Calculated properties

Compound, System, Method, Transition-state interatomic distance of the Si–N bond broken in the reaction [Å], Lower bound on the magnitude of the imaginary frequency at the transition state [1/cm]
clean (111) surface of Al, "reaction SiH3(NiPr2) → SiH3* + NiPr2* (dissociative adsorption), A = 1.10 nm² per surface cell", r2SCAN+rVV10, 2.43, 59